Crystal & Space group & System & Functional & Remark & Result \\
\hline
CaPtIn2 & #63 & r2SCAN structure, axes a < c < b & PBEsol + Boltzmann transport with a constant mean free path & the same calculation in r2SCAN missed its lab check & low-field ordinary Hall constant at 295 K for a field applied along the a direction (positive if hole-like) -0.484 ×10⁻¹⁰ m³/C; low-field Hall coefficient R_0 for H ∥ b at T = 295 K 2.35 ×10⁻¹⁰ m³/C; low-field ordinary Hall coeff. (295 K, B ∥ c, n-type negative) -1.65 ×10⁻¹⁰ m³/C; directional mean of the ordinary Hall coefficient for ω_cτ ≪ 1 at 295 K (R_H < 0 for electrons) 0.073 ×10⁻¹⁰ m³/C \\
Sc4Ir7Ge6 & #229 & r2SCAN structure & r2SCAN + SOC + Boltzmann transport with a constant relaxation time & the same calculation in r2SCAN missed its lab check on Hall coefficients for a constant mean free path & normal Hall coefficient at 295 K (low field, negative for n-type conduction) -2.22 ×10⁻¹⁰ m³/C \\
TaRhP & #62 & r2SCAN structure, axes b < a < c & HSE06 + Boltzmann transport with a constant mean free path & the same calculation in r2SCAN missed its lab check & low-field ordinary Hall constant at 295 K for a field applied along the a direction (positive if hole-like) -0.436 ×10⁻¹⁰ m³/C; low-field Hall coefficient R_0 for H ∥ b at T = 295 K -6.04 ×10⁻¹⁰ m³/C; low-field ordinary Hall coeff. (295 K, B ∥ c, n-type negative) -4.14 ×10⁻¹⁰ m³/C; directional mean of the ordinary Hall coefficient for ω_cτ ≪ 1 at 295 K (R_H < 0 for electrons) -3.54 ×10⁻¹⁰ m³/C \\
Cs7O & #187 & r2SCAN structure & LAK + Boltzmann transport with a constant mean free path & the same calculation in r2SCAN missed its lab check & low-field ordinary Hall constant at 295 K for a field applied along the a direction (positive if hole-like) -21.3 ×10⁻¹⁰ m³/C; low-field ordinary Hall coeff. (295 K, B ∥ c, n-type negative) -0.277 ×10⁻¹⁰ m³/C; directional mean of the ordinary Hall coefficient for ω_cτ ≪ 1 at 295 K (R_H < 0 for electrons) -14.3 ×10⁻¹⁰ m³/C \\
Mg5Ga2 & Ibam & r2SCAN structure, axes c < a < b & r2SCAN + Boltzmann transport with a constant relaxation time & this method missed its lab check on Hall coefficients for a constant mean free path; the mean Hall coefficient's sign depends on the scattering that is assumed & low-field ordinary Hall constant at 295 K for a field applied along the a direction (positive if hole-like) -1.07 ×10⁻¹⁰ m³/C; low-field Hall coefficient R_0 for H ∥ b at T = 295 K -2.22 ×10⁻¹⁰ m³/C; low-field ordinary Hall coeff. (295 K, B ∥ c, n-type negative) 0.920 ×10⁻¹⁰ m³/C; directional mean of the ordinary Hall coefficient for ω_cτ ≪ 1 at 295 K (R_H < 0 for electrons) -0.791 ×10⁻¹⁰ m³/C \\
La7Pt3 & #186 & r2SCAN structure & r2SCAN + SOC + Boltzmann transport with a constant relaxation time & the same calculation in r2SCAN missed its lab check on Hall coefficients for a constant mean free path; the mean Hall coefficient's sign depends on the scattering that is assumed & low-field ordinary Hall constant at 295 K for a field applied along the a direction (positive if hole-like) 12.2 ×10⁻¹⁰ m³/C; low-field ordinary Hall coeff. (295 K, B ∥ c, n-type negative) 2.03 ×10⁻¹⁰ m³/C; directional mean of the ordinary Hall coefficient for ω_cτ ≪ 1 at 295 K (R_H < 0 for electrons) 8.79 ×10⁻¹⁰ m³/C \\
La3Nb2N6 & #139 & r2SCAN structure & PBEsol + Boltzmann transport with a constant relaxation time & the same calculation in r2SCAN missed its lab check on Hall coefficients for a constant mean free path; so anisotropic that a polycrystal's value can lie far from the mean & low-field ordinary Hall constant at 295 K for a field applied along the a direction (positive if hole-like) -5.53 ×10⁻¹⁰ m³/C; low-field ordinary Hall coeff. (295 K, B ∥ c, n-type negative) -11.6 ×10⁻¹⁰ m³/C; directional mean of the ordinary Hall coefficient for ω_cτ ≪ 1 at 295 K (R_H < 0 for electrons) -7.56 ×10⁻¹⁰ m³/C \\
SrHg2 & P6/mmm & r2SCAN structure & PBEsol + Boltzmann transport with a constant mean free path & the same calculation in r2SCAN missed its lab check; the lattice has imaginary phonons at 295 K in one or more functionals; a component's sign depends on the scattering that is assumed & low-field ordinary Hall constant at 295 K for a field applied along the a direction (positive if hole-like) -1.77 ×10⁻¹⁰ m³/C; low-field ordinary Hall coeff. (295 K, B ∥ c, n-type negative) 5.86 ×10⁻¹⁰ m³/C; directional mean of the ordinary Hall coefficient for ω_cτ ≪ 1 at 295 K (R_H < 0 for electrons) 0.770 ×10⁻¹⁰ m³/C \\